First-principles data

- CdHg4SeS2Te2 (Cm): PBEsol transverse acoustic velocity vT in polycrystalline form 1.399 km/s, θD from the mean sound velocity 152.1 K
- Mg1 Pb2 S1 Se2 (Imm2, #44): HSE06 V/N 25.5 Å³ per atom